Compound & Symmetry & System & Theory & Result \\
\hline
Ir$_2$InO$_6$ & P$\bar{3}$1m & (11$\bar{2}$0)-oriented surface, thickness t = 5.1 Å & r²SCAN & mean distance to the closest neighbouring atom 1.929 Å; film thickness (nucleus to nucleus) 4.552 Å; shortest interatomic distance d$_{min}$ 1.850 Å \\
CaPdAs$_2$ & Cmcm & (001)-oriented surface, thickness t = 4.6 Å & r²SCAN & average DOS within approximately ±0.2 eV of the Fermi level 0.534 states/eV per atom \\